Q: What does HSE06 give for In2AlGaTe4 [I-42m]?
A: The ΔH_f is -0.42 eV atom⁻¹.

Task: estimate the HSE06 result for RbAgSnCl6 [P312].
Answer: ΔH_f -1.21 eV atom⁻¹

Q: What does MACE-MPA-0+D3(BJ) (machine-learned potential) give for monoclinic ordered BeHg₂Te₂.₅Se₀.₅ [Cm, no. 8]?
A: The ΔH_f is -0.19 eV atom⁻¹.

Task: estimate the r2SCAN result for orthorhombic Mn₃FeCo₂Ni₂ [C222, no. 21] (remark: doubtful: it relaxed to a cell whose proportions differ from the given one's by over 8%).
Answer: ΔH_f -0.06 eV atom⁻¹

Q: What does SevenNet-0+D3(BJ) (machine-learned potential) give for rhombohedral BaMgSe₂O₆ [R-3, no. 148]?
A: The ΔH_f is -1.86 eV atom⁻¹.

Q: What does r2SCAN give for tetragonal ordered GaP₀.₂₅As₀.₇₅ [I-42m, no. 121]?
A: The ΔH_f is -0.47 eV atom⁻¹.

Q: What does vdW-DF3-opt2 give for tetragonal Si₅C [I-4m2, no. 119]?
A: The ΔH_f is 0.22 eV atom⁻¹.

Task: estimate the rVV10 result for monoclinic AsSI [P2₁/m, no. 11].
Answer: ΔH_f -0.40 eV atom⁻¹

Q: What does LDA give for rhombohedral AuIn₂Sn₂Sb [R-3m, no. 166]?
A: The ΔH_f is -0.05 eV atom⁻¹.

Task: estimate the HSE06 result for cubic ScCuPb [F-43m, no. 216] (remark: doubtful: it includes the strain energy of another functional's geometry).
Answer: ΔH_f -0.43 eV atom⁻¹

Q: What does r²SCAN-L give for α-GeS (remark: doubtful: it includes the strain energy of another functional's geometry)?
A: The ΔH_f is -0.30 eV atom⁻¹.
Measurements on GeS (Pnma) find a formation enthalpy of -69 kJ/mol (298 K).

Task: estimate the PBEsol result for orthorhombic Ca₂RhNi₂ [Immm, no. 71].
Answer: ΔH_f -0.23 eV atom⁻¹

Q: What does r²SCAN+SOC give for AlRuAs [P4/nmm]?
A: The ΔH_f is -0.39 eV atom⁻¹.

Q: What does rMS-RPBEl give for orthorhombic Ba₄SbCl₅ [Immm, no. 71]?
A: The ΔH_f is -2.19 eV atom⁻¹.

Q: What does PET-OMAD-S (machine-learned potential) give for monoclinic PbZnCd₂Se₂Te₂ [Cm, no. 8]?
A: The ΔH_f is -0.40 eV atom⁻¹.

Task: estimate the PET-OMat-S (machine-learned potential) result for Na2LiGaI4 [I4/mmm].
Answer: ΔH_f -1.12 eV atom⁻¹

Task: estimate the r2SCAN result for half-Heusler LiAlGe.
Answer: ΔH_f -0.37 eV atom⁻¹

Task: estimate the MS-B86bl result for Na2ZnGeSeS3 [Cm] (remark: doubtful: it includes the strain energy of another functional's geometry).
Answer: ΔH_f -0.74 eV atom⁻¹

Task: estimate the LDA result for hexagonal LuPdSi [P6₃/mmc, no. 194] (remark: doubtful: it includes the strain energy of another functional's geometry).
Answer: ΔH_f -0.93 eV atom⁻¹

Task: estimate the MS-PBEl result for W2IrRh [P4/mmm].
Answer: ΔH_f -0.25 eV atom⁻¹

Task: estimate the SevenNet-0 (machine-learned potential) result for orthorhombic ordered Mn₂FeSi₁.₅Ge₁.₅ [Imm2, no. 44].
Answer: ΔH_f -0.23 eV atom⁻¹

Q: What does WC give for trigonal ordered Mg₀.₇₅Zn₀.₂₅O [P3m1, no. 156]?
A: The ΔH_f is -2.41 eV atom⁻¹.

Q: What does PBEsol give for tetragonal LaAuIn₅ [P4/mmm, no. 123]?
A: The ΔH_f is -0.39 eV atom⁻¹.

Q: What does PET-MAD-S 1.6 (machine-learned potential) give for orthorhombic ordered Sn₀.₃Si₀.₇ [Imm2, no. 44]?
A: The ΔH_f is 0.13 eV atom⁻¹.

Q: What does OFR2 give for tetragonal FeSi₂ [I4/mcm, no. 140] (remark: not the ground state)?
A: The ΔH_f is -0.21 eV atom⁻¹.
Measurements on FeSi2 (β-lebeauite, Cmce) find a formation enthalpy of -19.4 kcal/mol (298 K).

Task: estimate the SCAN+rVV10 result for hexagonal Ti₃AuN [P6₃/mmc, no. 194].
Answer: ΔH_f -1.21 eV atom⁻¹

Task: estimate the mBEEF result for Ca2CuAuO4 [P4/mmm].
Answer: ΔH_f -1.78 eV atom⁻¹

Task: estimate the r2SCAN result for rhombohedral ordered AlAs₀.₂Sb₀.₈ [R3m, no. 160].
Answer: ΔH_f -0.30 eV atom⁻¹

Task: estimate the vdW-DF2 result for tetragonal ordered Mg₀.₅Hg₀.₂₅Zn₀.₂₅Te [I-42m, no. 121].
Answer: ΔH_f -0.63 eV atom⁻¹

Q: What does r2SCAN give for quaternary Heusler CrFeCoGa (remark: doubtful: the cells may be in different spin or electronic states, so their differences needn't come from the stated change)?
A: The ΔH_f is 0.02 eV atom⁻¹.

Task: estimate the WC result for orthorhombic CsKPt₃Se₄ [Fmm2, no. 42].
Answer: ΔH_f -0.66 eV atom⁻¹

Task: estimate the PET-MAD-S 1.6 (machine-learned potential) result for tetragonal AuPd₄ [I4/mmm, no. 139].
Answer: ΔH_f 0.02 eV atom⁻¹